When the reaction TiCp2* → Ti(cyclo[CCHCHCHCH])(Cp)* + H* on Si-terminated C49-TiSi2(021) (axes a < c < b) is calculated with rev-vdW-DF2 (remark: this method puts whole depositions too far uphill; the surface itself rearranges), the reaction energy with each species adsorbed separately is -1.11 eV.
When a shorted metal/ferroelectric/metal capacitor with a tetragonal BaTiO3 (001) film (space group P4mm) between a SrO-ended SrRuO3(001) bottom contact and a Pt(001) top contact (17 cation planes thick, ending in TiO2, cubic perovskite SrRuO3 and fcc Pt strained to fit the film, abrupt single-domain model, polarized away from the top interface, reached by spontaneous reversal from the opposite polarity, planes counted from the interface that the polarization points away from) is calculated with r2SCAN+rVV10 (remark: not checked against measurements), the layer-resolved density of states at EF for cation layer 13 is 0.00038 per eV per cation, the layer-resolved density of states at EF for cation layer 14 is 2.9e-05 per eV per cation, the layer-resolved density of states at EF for cation layer 15 is 0.0048 per eV per cation, the layer-resolved density of states at EF for cation layer 16 is 0.0011 per eV per cation and the layer-resolved density of states at EF for cation layer 17 is 0.067 per eV per cation.
When ZnSe (F-43m) with Al on 1.56% of the Zn sites (3.4×10²⁰ cm⁻³) (periodic array of neutral dopants, at the undoped r2SCAN lattice, no spin-orbit coupling) is calculated with r2SCAN (remark: not checked against measurements), the penetration of the Fermi level into the conduction band is 0.870 eV.
We ran PBEsol ΔSCF on r2SCAN+rVV10 geometries on an N atom (in C10H31N5Ta; bonded to 2 C and Ta; one of 3 alike) of reacted Ta(NMe2)5 (turned into C10H31N5Ta (with H from the slab, on Ga and O)) on OH-terminated amorphous InGaZnO4 (6.9 OH nm⁻²) (at a coverage of 0.86/nm²) (remark: not checked against measurements; one small patch, and a learned potential made the glass; the surface is metastable, as it has a lower form; other products may be lower) and found that its N 1s core-level shift referenced to N with 2 C neighbours and one Ta neighbour in Ta(NMe2)5 vapour, averaged over 5 such atoms is 0.02 eV.
We ran HSE06 ΔSCF on r2SCAN+rVV10 geometries on a Si atom (bonded to 3 H and N; one of 3 alike) of intact adsorbed trisilylamine on bare (0001) face of beta-Si3N4 (at a coverage of 0.67/nm²) (remark: not checked against measurements; the surface is metastable, as it has a lower form; at best metastable, as a reacted form is lower) and found that its shift in Si 2p3/2 binding energy from that of Si bonded to 3 H and N in SiH3(NSi2H6) vapor is 0.71 eV.
We ran HSE06 on W on Hf's site next to Y on Hf's site in monoclinic HfO2 (space group P21/c) (charge -1, spin 1, about C1 symmetry, nucleus: Hf with 7 O at 2.04 to 2.23 Å, 3.4 Å from the atom with the most spin) and found that its N↑ − N↓ in the atom's Voronoi cell is 0.003 electrons and its integrated d spin density inside the atomic PAW sphere is 0.002 electrons.
When randomly distributed substitutional Rh on Ir sites in iridium (space group Fm-3m) (defect-to-lattice-site ratio 5.8:100) is calculated with PBEsol, the N(EF) is 0.88 states/(eV atom).
When an O atom (bonded to 3 In and 1 Zn; 2.87 Å from the defect) at interstitial H (charge +1; as a hydroxyl; nearest metals Zn at 2.4 Å, In at 2.5 Å, Zn at 2.5 Å, In at 2.9 Å and Zn at 3.1 Å) in amorphous ternary oxide containing indium and zinc in a mole ratio of 2 to 1 is calculated with LAK on r2SCAN geometries (remark: such values missed their lab check; a learned potential made the glass), the nuclear quadrupole coupling constant C_Q of ¹⁷O is 3.22 MHz.
When Si–O bond cleavage in Si(OSiH3)F2-OSiH3 (a cluster model of SiO2) by F⁻ in aqueous solution (1 M etchant, 6 more waters treated explicitly, associative channel) is calculated with LC-ωPBE-D3(BJ)/SMD//B3LYP-D4 (remark: this method missed its lab check), the overall free-energy barrier ΔG‡ (25 °C, largest climb from the reactants or any earlier minimum) is 44.2 kJ mol⁻¹ and the log10 of the pseudo-first-order Eyring rate constant per bond in s⁻¹ at 25 °C and 1 mol/L etchant is 5.0.
We ran RPBE//r2SCAN+rVV10 on the reaction O-Zr(NEtMe)3* + H2O → O-Zr(NEtMe)2(OH)* + HNEtMe (co-reactant's ligand exchange; following O-H* + Zr(NEtMe)4 → O-Zr(NEtMe)3* + HNEtMe; the grafted Zr is bonded to one O and one OH of the surface) on amorphous Ta2O5 surface with an OH density of 4.7 nm⁻² (cell cross-section 1.27 nm² parallel to the surface) (remark: r2SCAN+rVV10 missed its lab check on barriers; a barrierless path may exist; a higher saddle may lie on the way; a lower path may exist; one patch of a glass that a learned potential made; other bonds change too; the path ends above the lowest product, and the step's own rise may be far lower; the saddle covers only a later part of the step) and found that its overall energy barrier including desorption (largest rise from any state to a later one) is 0.00 eV.
When S at a regular As–As bond near the interface of Al2O3 on In0.5Ga0.5As(001) with an As-terminated surface (1.2 Å deep in In0.5Ga0.5As, interface 1, top As-terminated In0.5Ga0.5As(001)/Al2O3 interface) is calculated with r2SCAN (remark: one site in one model; one charge is only metastable; the passivant doesn't stay bonded at the defect; includes a wider rearrangement of the stack; the same calculation in HSE06 missed its lab check), the thermodynamic charge transition level ε(+2/+1) referenced to the In0.5Ga0.5As valence band maximum is -0.37 eV, the thermodynamic charge transition level ε(0/-1) referenced to the In0.5Ga0.5As valence band maximum is 0.93 eV and the thermodynamic charge transition level ε(0/-2) referenced to the In0.5Ga0.5As valence band maximum is 0.70 eV.
We ran B3LYP-D4/C-PCM on TS1 of aqueous Si–N scission by OH⁻ with N(CH3)4⁺ in the SiN cluster model Si(NHSiH3)2(NH2)–NHSiH3 (3 further explicit waters, etchant at 1 mol/L, its parts already together, associative path; at this point: Si-O forms) and found that its interatomic distance r(Si-N) for the bond to the departing group is 1.729 Å, its magnitude of the imaginary frequency ν‡ is 115 1/cm, its internuclear distance of the nascent Si–O bond is 2.582 Å and its entering group–reaction centre–leaving group angle is 80 deg.